Calculated properties

crystal; system; method; remark; E_seg relative to the most stable site in bulk Mo (negative if bound) [eV]
C solute occupying an interstitial site at a Σ75 (3 -4 0)/(2 -11 10) asymmetric boundary in bcc Mo, θ = 52.2°; site ranked 102 of 140 from the most stable by a learned potential, 0.67 solute atoms per nm²; PBEsol; not checked against measurements; -0.44